First-principles data

rev-vdW-DF2 gives Sb<sub>7</sub>Te<sub>13</sub> (P-3m1, trigonal) an energy of formation of -0.05 eV/atom. r2SCAN+rVV10 predicts that NiSeS (Imma, orthorhombic) has a mean linear thermal expansion at 300 K in the full quasi-harmonic approximation by r2SCAN of 4.8 10⁻⁶/K and a share of the positive part of the expansion at 300 K that modes with a negative Grüneisen parameter cancel, by r2SCAN with dispersion forces of 4 %.